First-principles data

Re7B3 in P63mc (r2SCAN structure) was studied in HSE06 + Boltzmann transport with a constant mean free path (remark: not checked against measurements), where its three-axis average of the transverse orbital MR at a field-mean free path product of 100 T nm equals 1.9 %, its three-axis average of the transverse orbital MR at a field-mean free path product of 1000 T nm equals 47 %, its longitudinal orbital MR ratio [ρ(B) − ρ(0)]/ρ(0) at Bℓ = 100 T nm, three-axis mean equals 0.63 % and its longitudinal orbital MR ratio [ρ(B) − ρ(0)]/ρ(0) at Bℓ = 1000 T nm, three-axis mean equals 13 %.

delta-zirconium dihydride in Fm-3m (relaxed using the r2SCAN functional) was studied in PBEsol + Boltzmann transport with a constant mean free path (remark: not checked against measurements; the lattice has imaginary phonons at 295 K in one or more functionals), where its three-axis average of the transverse orbital MR at a field-mean free path product of 100 T nm equals 0.55 %, its three-axis average of the transverse orbital MR at a field-mean free path product of 1000 T nm equals 29 %, its longitudinal orbital MR ratio [ρ(B) − ρ(0)]/ρ(0) at Bℓ = 100 T nm, three-axis mean equals 0.37 % and its longitudinal orbital MR ratio [ρ(B) − ρ(0)]/ρ(0) at Bℓ = 1000 T nm, three-axis mean equals 12 %.

Within PBEsol + Boltzmann transport with a constant mean free path, YHg3 in P6_3/mmc (relaxed using the r2SCAN functional) (remark: not checked against measurements) is found to have a three-axis average of the transverse orbital MR at a field-mean free path product of 100 T nm of 2.3 %, a three-axis average of the transverse orbital MR at a field-mean free path product of 1000 T nm of 62 %, a longitudinal orbital MR ratio [ρ(B) − ρ(0)]/ρ(0) at Bℓ = 100 T nm, three-axis mean of 1.0 % and a longitudinal orbital MR ratio [ρ(B) − ρ(0)]/ρ(0) at Bℓ = 1000 T nm, three-axis mean of 20 %.

Within PBEsol + Boltzmann transport with a constant mean free path, Bi2PdO4 in I4cm (relaxed using the r2SCAN functional) (remark: not checked against measurements; it has a gap, or nearly one, in some functional, so may be no metal) is found to have a three-axis average of the transverse orbital MR at a field-mean free path product of 100 T nm of 1.1 %, a three-axis average of the transverse orbital MR at a field-mean free path product of 1000 T nm of 41 %, a longitudinal orbital MR ratio [ρ(B) − ρ(0)]/ρ(0) at Bℓ = 100 T nm, three-axis mean of 0.45 % and a longitudinal orbital MR ratio [ρ(B) − ρ(0)]/ρ(0) at Bℓ = 1000 T nm, three-axis mean of 5.7 %.

AuSn2 in Pbca (r2SCAN structure, axes a < b < c) was studied in LAK + Boltzmann transport with a constant mean free path (remark: not checked against measurements), where its three-axis average of the transverse orbital MR at a field-mean free path product of 100 T nm equals 7.2 %, its three-axis average of the transverse orbital MR at a field-mean free path product of 1000 T nm equals 150 %, its longitudinal orbital MR ratio [ρ(B) − ρ(0)]/ρ(0) at Bℓ = 100 T nm, three-axis mean equals 3.1 % and its longitudinal orbital MR ratio [ρ(B) − ρ(0)]/ρ(0) at Bℓ = 1000 T nm, three-axis mean equals 36 %.

Within PBEsol + Boltzmann transport with a constant mean free path, Pt3Sb in I4/mmm (relaxed using the r2SCAN functional) (remark: not checked against measurements) is found to have a three-axis average of the transverse orbital MR at a field-mean free path product of 100 T nm of 1.2 %, a three-axis average of the transverse orbital MR at a field-mean free path product of 1000 T nm of 53 %, a longitudinal orbital MR ratio [ρ(B) − ρ(0)]/ρ(0) at Bℓ = 100 T nm, three-axis mean of 0.27 % and a longitudinal orbital MR ratio [ρ(B) − ρ(0)]/ρ(0) at Bℓ = 1000 T nm, three-axis mean of 7.5 %.

LaIr2Si2 in I4/mmm (r2SCAN structure) was studied in r2SCAN + Boltzmann transport with a constant mean free path (remark: not checked against measurements), where its three-axis average of the transverse orbital MR at a field-mean free path product of 100 T nm equals 0.38 %, its three-axis average of the transverse orbital MR at a field-mean free path product of 1000 T nm equals 17 %, its longitudinal orbital MR ratio [ρ(B) − ρ(0)]/ρ(0) at Bℓ = 100 T nm, three-axis mean equals 0.19 % and its longitudinal orbital MR ratio [ρ(B) − ρ(0)]/ρ(0) at Bℓ = 1000 T nm, three-axis mean equals 12 %.

Within LAK + Boltzmann transport with a constant mean free path, YPtSn in Pnma (crystal structure from r2SCAN, cell edges b, a, c in order of increasing length) (remark: not checked against measurements) is found to have a three-axis average of the transverse orbital MR at a field-mean free path product of 100 T nm of 2.4 %, a three-axis average of the transverse orbital MR at a field-mean free path product of 1000 T nm of 52 %, a longitudinal orbital MR ratio [ρ(B) − ρ(0)]/ρ(0) at Bℓ = 100 T nm, three-axis mean of 1.5 % and a longitudinal orbital MR ratio [ρ(B) − ρ(0)]/ρ(0) at Bℓ = 1000 T nm, three-axis mean of 27 %.